DFT results

Q: What does r2SCAN give for an In atom (bonded to 5 O at 2.08 to 2.28 Å) in glassy InGaZnO4 (defect-free, quenched sample 5) (remark: such values missed their lab check, which had only other elements; a learned potential made the glass)?
A: The indium-115 quadrupolar coupling C_Q is 114 MHz and the ηQ is 0.50.